First-principles data

| crystal | space group | theory | result |
|---|---|---|---|
| intermetallic Ca₄PdAgAu₂ | No. 166 | r2SCAN meta-GGA | ρλ figure of merit along the worst transport axis 11.8 ×10⁻¹⁶ Ω m² |
| intermetallic La₅Sn | No. 65 | r2SCAN meta-GGA | bulk modulus K 33 GPa |